First-principles data

YSc₂Ga₄ [Immm] by r²SCAN -> volume 20.4 Å³/atom
CaAsO2I [P21/m] by r²SCAN -> volume 20.6 Å³/atom
NaLi₂PS₄ [I-42m] by r²SCAN -> volume 20.0 Å³/atom
Pb₃Cd₃(BO₃)₄ [P6₃/m] by r²SCAN -> volume 13.9 Å³/atom